DFT results

Ni2SbAs in P-6m2 / PBEsol / a-axis lattice constant 3.762 Å / length of lattice vector c 5.022 Å / theoretical density 8.473 g/cm³ / mean nearest-neighbor separation 2.454 Å / smallest interatomic separation 2.399 Å